DFT results

4H-SiC [P63mc], vacancy of Si next to interstitial O, on the quasi-cubic site of Si, net spin 1 μB at charge -1 and 0 μB at charge -2, in a metastable form at charge -1; HISS + one-dimensional multiphonon theory with HSE06 coupling (remark: the same atoms are lower as another defect; such values missed their lab check badly, and real capture can be far faster); σ_n (direct multiphonon, 300 K, q = -1): 4.1e-17 cm²
m-HfO2, complex formed by Hf-site W and an O monovacancy (WHf–VO), on an O site with 3 Hf neighbours (mean bond length 2.08 Å), total moment 2 μB at q = +2 and 1 μB at q = +1, metastable geometry at q = +2 and +1; DD-r²SCAN + one-dimensional multiphonon theory with HSE06 coupling (remark: other routes probably dominate; such values missed their lab check badly, and real capture can be far faster); σ_n (direct multiphonon, 300 K, q = +2): 7.2e-23 cm²